Calculated properties

electron-induced heterolysis Zr(GeH3)Cl3 → ZrCl3⁺ + GeH3⁻ in the gas phase
functional: CCSD(T)//ωB97X-D3(BJ)
remark: not checked against measurements
Eth (thermochemical, 0 K): 8.64 eV

TaN in P-6m2, no. 187, Fe diffusing interstitially
functional: DFT (r2SCAN)
net Bader charge of the Fe atom in the transition state: -0.41 e
μ(Fe) at the transition state: 1.50 μ_B
transition-state relaxation volume: 19.7 Å³
shortest Fe–N separation in the transition-state geometry: 1.86 angstrom
shortest Fe–Ta separation in the transition-state geometry: 2.25 angstrom